Formula, Symmetry, Method, Result
intermetallic LiNiPd2, "Fm-3m, #225", r²SCAN, density 8.85 g/cm³; cohesive energy 3.79 eV/atom; states at Fermi level 0.571 per eV per atom
Y3Os8B6, Fmmm, r²SCAN, density 13.35 g/cm³; energy above competing phases 60 meV/atom; cohesive energy 7.15 eV/atom; states at Fermi level 0.63 per eV per atom